Computed values

Within DFT (r2SCAN), In2 La5 Lu1 (I4/mmm, No. 139) is found to have a magnetization M of 0.00 μB per atom.

Br1 Cl1 I1 Rb1 (Pnma, No. 62) was studied in r2SCAN+rVV10, where its static εr equals 7.4.

Co2 P3 Ta1 (P-6m2, No. 187) was studied in DFT (r2SCAN), where its magnetization M equals 0.00 μB per atom.

Within DFT (r2SCAN), Ba1 C3 Pd1 (P6/mmm, No. 191) is found to have an electrical resistivity of a square nanowire 8 nm wide at 300 K (r2SCAN) of 18.3 μΩ-cm.

Within r2SCAN+rVV10, Cr1 Li1 S2 (P-3m1, No. 164) is found to have a conduction-band density of states effective mass of 3.20 m0, a smallest principal value of the conduction-band effective mass tensor of 1.03 m0, a heaviest principal electron mass of 3.83 m0, a splitting between the lowest and next conduction bands at the conduction band minimum of 0.09 eV, a hole DOS mass of 3.88 m0 and a mh* along the lightest direction of 1.06 m0.

Within r2SCAN+rVV10, Br1 Sb1 Te1 (Pnma, No. 62) is found to have a mean atomic volume of 32.8 Å3/atom.

Within DFT (r2SCAN), Cu9 Te10 Tl5 (I-4, No. 82) is found to have a ΔEf of -0.18 eV atom⁻¹.

WSe₂ (tungsten diselenide) (C2/m, No. 12) was studied in rev-vdW-DF2, where its calculated E_gap equals 0.00 eV. In experiments on WSe2 (2H), the band gap is 1.2 eV (indirect, bulk, approximate).

TlF (thallium fluoride) (Pbcm, No. 57) was studied in hybrid DFT (HSE06), where its calculated E_gap equals 3.71 eV.

Within DFT (LDA), Ga1 Pd1 Si1 (F-43m, No. 216) is found to have a magnetization M of 0.00 μB per atom.

Tl4IBr3 (Im-3m) was studied in r2SCAN+rVV10, where its magnetization M equals 0.00 μB per atom.

Within DFT (r2SCAN), Co1 O6 Sr2 Ta1 (Fm-3m, No. 225) is found to have a mass density of 7.25 g/cm3, an energy above the lowest-energy combination of other phases of -15 meV/atom and a crystal binding energy relative to isolated atoms of 6.16 eV atom⁻¹.

Within DFT (r2SCAN), Au1 Cs1 H2 O2 (C2, No. 5) is found to have a ΔEf of -1.01 eV atom⁻¹.

Na2 O3 Pd1 (C2/m, No. 12) was studied in DFT (r2SCAN), where its mass density equals 5.03 g/cm3, its energy above the lowest-energy combination of other phases equals -119 meV/atom and its crystal binding energy relative to isolated atoms equals 3.71 eV atom⁻¹. Measurements on Na2 O3 Pd1 (hexagonal, α-NaFeO2 type, R-3m) find a density of 4.92 g/cm³ (X-ray density, X-ray diffraction).

Within r2SCAN+D4, B1 Mo2 Se4 Te1 (P-3m1, No. 164) is found to have a magnetization M of 0.00 μB per atom.

LiYAl2 (Fm-3m) was studied in DFT (r2SCAN), where its mean atomic volume equals 20.2 Å3/atom.

Br1 Ga3 I2 (Cm, No. 8) was studied in r2SCAN+rVV10, where its ΔEf equals -0.46 eV atom⁻¹.

Within r2SCAN+rVV10, Ba1 I6 Pb2 (P-62m, No. 189) (remark: without LO-TO splitting) is found to have an ω_max(Γ) of 121 cm⁻¹.

Within r2SCAN+rVV10, CsNaO (P21/c) is found to have a mean atomic volume of 22.5 Å3/atom.

Within r2SCAN+rVV10, GeSi (P63mc) is found to have a mass density of 3.96 g/cm3, an energy above the lowest-energy combination of other phases of 19 meV/atom and a crystal binding energy relative to isolated atoms of 4.42 eV atom⁻¹.

Within r2SCAN+rVV10, Br1 Cl1 I1 (C2/m, No. 12) is found to have a mass density of 3.77 g/cm3, an energy above the lowest-energy combination of other phases of 88 meV/atom and a crystal binding energy relative to isolated atoms of 1.52 eV atom⁻¹.

Within DD-RSH-CAM with spin-orbit coupling, BiBr₃ (bismuth bromide) (C2/m, No. 12) is found to have a calculated E_gap of 3.32 eV.

As2 Be1 (I4₁22, No. 98) was studied in hybrid DFT (HSE06), where its calculated lowest direct bandgap equals 1.54 eV.

Within DFT (r2SCAN), Sr2TiGeO6 (Fm-3m) is found to have a ΔEf of -2.98 eV atom⁻¹.

Within HSE06, on the structure from r2SCAN, of the electrons alone, at long wavelengths, C4 Cs1 Cu1 O4 (Cm, No. 8) is found to have a birefringence at the HSE06 level of 0.330 and a n (HSE06) of 1.647.

Within DFT (r2SCAN), Be1 Li1 Pt2 (Fm-3m, No. 225) is found to have a phonon-limited resistivity at 300 K along the most conductive direction (r2SCAN) of 2.69 μΩ-cm, a resistivity anisotropy ρ_max/ρ_min (r2SCAN) of 1, a r2SCAN electron-phonon resistivity at 77 K in the Ziman approximation of 0.39 μΩ-cm, a temperature coefficient of the phonon-limited resistivity at 300 K in r2SCAN of 0.40 % per K, a Drude mean free time of electrons at 300 K from the r2SCAN functional of 30.0 fs and an intraband plasma energy at the r2SCAN level of 7.79 eV.

Within HSE06, on the structure from r2SCAN+rVV10, of the electrons alone, at long wavelengths, RbAu3Se2 (P-3m1) is found to have a birefringence at the HSE06 level of 0.297 and a n (HSE06) of 2.463.

Within DFT (r2SCAN), Ca2 Cu3 Na1 Sb3 (Pnma, No. 62) is found to have a mean atomic volume of 21.8 Å3/atom.

LaZn2In4 (Cmmm) was studied in DFT-PBEsol, where its mean atomic volume equals 22.9 Å3/atom.

tetragonal scheelite bismuth vanadate was studied in the Bethe-Salpeter equation (on r2SCAN's bands), where its BSE binding energy of the lowest singlet exciton equals 0.315 eV, its energy of the first bright exciton relative to the lowest singlet exciton equals 0.000 meV, its total oscillator strength of the first bright excitonic transition equals 4.30 per nm³, its first bright exciton's oscillator strength in its most strongly absorbed polarisation equals 6.4 per nm³ and its exciton singlet–triplet splitting equals 54.6 meV.

Within DFT (r2SCAN), Bi1 Mg3 Sb1 (P3m1, No. 156) is found to have a mean atomic volume of 27.0 Å3/atom.

C3 Cl1 Se1 (Pma2, No. 28) was studied in r2SCAN+D4, where its mean atomic volume equals 17.5 Å3/atom.